Calculated properties

Calculations on neutral N at an interstitial site (Nᵢ) in monoclinic Sb₈Te₃ (space group #12) (Sb-rich limit, 33-atom supercell) with rev-vdW-DF2 (remark: doubtful: it includes the strain energy of another functional's geometry) yield a formation energy of 2.68 eV.
With HSE06, we obtain for a Bi substitutional on Nb (BiNb) in Heusler NbRu₂Al (1/8 substitution) a substitution energy of 3.10 eV.
Calculations on a slab cut parallel to the (101̄0) plane of Hf₃RhCo₂Al₃ (thickness: approx. 12 Å, indexing: ordered cell, substitution: Nb for outermost Hf) with HISS yield a density of states within about 0.2 eV of the Fermi level of 0.419 states/eV per atom.
With GGA-PBEsol, we obtain for a neutral vacant Al site (VAl) (8-fold site) in tetragonal RhAl₃ (space group #136) (Rh-rich limit, 32-atom supercell) a formation energy of 1.19 eV.
With r²SCAN, we obtain for orthorhombic Ag₃AsSe₄(100) (space group #31) (thickness t = 15.9 Å) an ionization energy of 5.27 eV.
With r²SCAN-L, we obtain for Hf substituting for Bi (site 1 of 3) in Bi3InSe6 (space group Cm) (1 in 9) (remark: doubtful: it includes the strain energy of another functional's geometry) a substitution energy of -2.16 eV.
With GGA-PBEsol, we obtain for a neutral vacant Bi site (VBi) (6-fold site) in monoclinic ScBi₃O₆ (space group #14) (40-atom supercell, referenced to the pure elements) a formation energy of 3.49 eV.
With r²SCAN, we obtain for trigonal SnGe₂Se₂Te (space group #156) a lattice constant a of 4.108 Å and a lattice constant c of 21.85 Å.
Calculations on monoclinic Ir₃Se₂Te₄(110) (space group #12) (thickness t = 11.6 Å) with LDA yield a work function of 5.06 eV.
With SG4, we obtain for rhombohedral InAl₄N₂P₃(112̄0) (space group #160) (thickness t = 7.3 Å) a theoretical smallest direct gap of 1.118 eV.
With LDA, we obtain for a neutral vacant Fe site (VFe) (site 2 of 2) in hexagonal MgFe₂ (space group #194) (36-atom host supercell) a density of states within about 0.4 eV of the Fermi level of 1.060 states/eV per atom, a spin polarisation near the Fermi level of -26.68 %, a net spin moment of the cell of 47.99 μB and a largest spin moment on one atom of 2.428 μB.
With r²SCAN+rVV10, we obtain for rhombohedral CrSb₃S₈ (space group #166) a volume of 22.2 Å³ per atom.
Calculations on a sheet of PbZnO2 (space group P4mm) (2 layers) with r²SCAN+rVV10 yield a mean distance to the nearest neighbour of 2.136 Å, a height between the outermost atoms of 23.86 Å and a mean spacing of the layers of 13.33 Å.
Calculations on an Au substitutional on Fe (AuFe) in tetragonal FePt₃ (space group #123) (1/8 substitution) with r²SCAN yield a substitution energy of 1.45 eV.
Calculations on tetragonal Nb₃Pd₂(101) (space group #139) (thickness t = 5.5 Å) with optB88-vdW (remark: doubtful: it includes the strain energy of another functional's geometry) yield a surface energy of 2.27 J/m².
With r²SCAN, we obtain for hexagonal Y₂IrGa₃ (space group #194) a lattice constant a of 5.476 Å, a lattice constant c of 8.584 Å, a density of 8.630 g/cm³, a mean distance to the nearest neighbour of 2.780 Å and a shortest distance between two atoms of 2.657 Å.